First-principles data

PET-MAD-S 1.6 (machine-learned potential) predicts that NbMoWReS₈ [Pmm2] (remark: doubtful: it includes the strain energy of another functional's geometry) has an energy of mixing ΔE_mix (reference states: NbW₂ReS₈ and NbMo₂ReS₈, both in space group Pmm2) of -0.879 meV/atom.